First-principles data

PBEsol ΔSCF on r²SCAN+rVV10 geometries run on α-quartz SiO₂(0001) with a geminal silanol density of 9.7 nm⁻², Si atom (in C3H9Si; bonded to 3 C, and to O of the surface) of the adsorbed product of the step O-H* + SiMe3(NMe2) → O-SiMe3* + HNMe2, at a coverage of 0.70/nm² (remark: not checked against measurements; the product may have lower forms) finished: Si 2p3/2 XPS chemical shift vs. Si bonded to N and 3 C in gas-phase DMATMS = 0.64 eV